First-principles data

Within PET-MAD-S 1.6 (machine-learned potential), tetragonal InCuCd2S4 (space group I-42m) is found to have a lowest optical phonon at the zone centre (negative if imaginary) of 59.94 cm⁻¹, a mean lattice thermal conductivity at 300 K of 7.004 W/(m K), a lattice thermal conductivity across the c axis at 300 K of 6.896 W/(m K), a lattice thermal conductivity along the c axis at 300 K of 7.220 W/(m K) and a mean lattice thermal conductivity at 300 K with a single isotope of each element of 7.111 W/(m K).